Calculated properties

We ran rev-vdW-DF2 on SnZrHfS6 in No. 156 (at the lattice parameters of HfZrSnSe6) and found that its calculated band gap is 1.05 eV.
We ran LDA on ScAuTe2 in No. 187 (pressure: 2 GPa) and found that its atomic volume is 29.8 Å^3/atom.
We ran HSEsol on GeSnO3 in No. 38 and found that its calculated band gap is 1.98 eV.
When an isolated sheet of ordered Sc2Te1.5Se1.5 is calculated with LAK, the calculated E_g (direct) is 1.147 eV.
When NbAlO4 in No. 65 ((001)-plane biaxial strain: +2%, cell clamped out of plane) is calculated with HSE06@PBE, the calculated E_g (direct) is 3.370 eV.
We ran PBEsol on ordered Sn0.75Si0.25O2 in No. 71 and found that its static k value is 14.7.
When B2 CoAl in Pm-3m (+4.5% uniaxial strain along [111]) is calculated with EAM (force field), the frequency of the lowest Γ-point optical mode (negative values denote imaginary frequencies) is 294.5 cm⁻¹.
We ran rev-vdW-DF2 on MoTaSe2Te2 in No. 187 and found that its mass density is 8.134 g/cm^3, its mean distance to the closest neighbouring atom is 2.680 Å, its a-axis lattice constant is 3.459 Å, its c lattice constant is 13.59 Å and its ⟨d_NN⟩ (Ta site, 6-fold coordination) is 2.784 Å.